Task: estimate the r²SCAN+rVV10 result for RbLiWS4 in P21/m.
Answer: electron band mass 1.50 m0

Q: What does r2SCAN meta-GGA give for tetragonal intermetallic Ti₂Bi in I4/mmm?
A: The ρλ along the worst axis is 27.9 ×10⁻¹⁶ Ω m² and the spin polarisation of the current is 62 %.

Task: estimate the r²SCAN with spin–orbit coupling result for rhombohedral rubidium yttrium beryllium chloride (RbYBe₂Cl₈) in R-3.
Answer: r2SCAN gap with SOC 4.35 eV

Task: estimate the HSE06 hybrid DFT result for orthorhombic Y₃RhIr₂ZnSn₂ in Amm2.
Answer: theoretical band gap 0.00 eV

Task: estimate the r²SCAN+rVV10 result for tetragonal intermetallic SrPdBi₂ in P4/nmm.
Answer: luminous transmittance of a 10 nm thick film 54 %, spectral extent of optical hyperbolicity 0.00 eV and average interband ε₂ between 800 and 2500 nm 27

Q: What does r2SCAN meta-GGA give for rhombohedral TlSr₂AtO₆ in R3?
A: The in-plane electron effective mass m*_ab is 0.38 m0 and the effective electron mass in the c direction is 0.42 m0.

Task: estimate the r²SCAN+rVV10 shifted to the HSE06 gap result for Mg2AuAlSe4 in I-42m.
Answer: theoretical energy difference ΔE (absorption onset minus band gap) 0.19 eV, E_onset (direct absorption, α = 10/μm) 3.41 eV, direct absorption coefficient at 589 nm 0.00 per μm and theoretical maximum power conversion efficiency of a 0.5 μm thick solar cell from direct absorption 13.4 %

Q: What does r2SCAN meta-GGA give for BaLa2(Te3O8)(TeO3)2 in C2/c?
A: The mean Bader effective charge Q_B of Ba is 1.67 e, the mean Bader effective charge Q_B of La is 2.28 e, the mean Bader effective charge Q_B of Te is 2.31 e and the mean Bader effective charge Q_B of O is -1.27 e.